DFT (LDA) run on TaMnTe2 [P21/c], sheet, 2 layers finished: density of states within about 0.2 eV of the Fermi level = 0.783 states/eV per atom
DFT (r2SCAN) run on Mg2CdZn3O6 [Pm], neutral vacancy on the Mg sublattice (VMg) (site 1 of 2), 24-atom supercell finished: mean outward shift of the defect site's first shell of neighbours = 0.273 Å, largest shift of a host atom = 0.291 Å
DFT (r2SCAN) run on La2Pd3AgGe4 [C222], Ga substituting for Ge (site 1 of 3), 1 in 12 finished: density of states within about 0.4 eV of the Fermi level = 0.457 states/eV per atom
DFT (r2SCAN) run on In4AsSb3 [C2/m], (010) surface, 6.2 Å film (remark: doubtful) finished: density of states within about 0.2 eV of the Fermi level = 0.528 states/eV per atom